Computed values

Formula, Space group, System, Theory, Remark, Zirconium-91 principal hyperfine coupling (smallest in magnitude) [MHz], Zirconium-91 principal hyperfine coupling (intermediate in magnitude) [MHz], Largest-magnitude principal value of the ⁹¹Zr hyperfine tensor [MHz]
monoclinic zirconium dioxide, P21/c, "H_{i} defect, charge 0, spin 1/2, about C1 symmetry, nucleus: Zr with 7 O at 2.08 to 2.26 Å, 3.24 Å from the atom with the most spin", HSE06, "hardly checked against measurements for such a metal; this charge is never the stable one; much of the isotropic part may be the PAW potential's error; the isotropic part is numerically unsure by about 3 MHz; the orbital term is left out, and may be large; the isotropic part lacks core polarization", 11.3, 26.7, 31.0
HZO, Pc, "V_{Hf} defect, polar orthorhombic phase, Hf and Zr in alternate (001) planes, charge -1, spin 1/2, about C1 symmetry, nucleus: Zr with 7 O at 2.04 to 2.29 Å, 5.12 Å from the atom with the most spin", HSE06, the state is in doubt; the isotropic part is numerically unsure by about 3 MHz; the isotropic part lacks core polarization, -0.31, -0.32, -0.57